o-HfO$_2$ (space group Pca2$_1$), strained +3.6% in shear between [100] and [010] by DFT (r2SCAN) -> ε$_s$ 22.0; vs expt.: HfO2 (orthorhombic ferroelectric, Pca21): static permittivity 30 (approximate value, polycrystalline film)
KGaGeS4 (space group I-4) by DFT (r2SCAN) -> ε$_s$ 7.3
cubic Mg$_3$ZnTe$_4$ (space group P$\bar{4}$3m), under biaxial strain of +1.5% in the (111) plane by DFT (r2SCAN) -> ε$_s$ 8.3
trigonal ScAl$_2$F$_9$ (space group P$\bar{3}$m1) by DFT (PBEsol) -> ε$_s$ 5.8
monoclinic Ba$_2$CaO$_3$ (space group C2/c), strained +1.2% in shear between [001] and [010] by DFT (PBEsol) -> ε$_s$ 23.7
CsRbLa2O4 (space group P-6m2), -1.5% biaxial strain in the (0001) plane by r²SCAN+D3(BJ) -> ε$_s$ 16.8
rhombohedral Li$_5$HF$_4$ (space group R$\bar{3}$m), (0001)-plane biaxial strain: +3%, cell clamped out of plane by DFT (PBEsol) -> ε$_s$ 12.3
cubic PdTl$_2$F$_6$ (space group Fm$\bar{3}$m) by DFT (r2SCAN) (remark: doubtful: two programs disagree under PBEsol) -> ε$_s$ 12.6
rhombohedral Mg$_3$ZnTi$_2$O$_8$ (space group R$\bar{3}$m) by DFT (r2SCAN) -> ε$_s$ 10.8
rhombohedral Li$_4$SrBi$_2$ (space group R$\bar{3}$m) by DFT (PBEsol) (remark: doubtful) -> ε$_s$ 19.2
monoclinic ZnCN$_2$ (space group C2/m) by DFT (r2SCAN) -> ε$_s$ 16.2
Ac2SeSBr2 (space group P-4m2) by DFT (PBEsol) -> ε$_s$ 13.0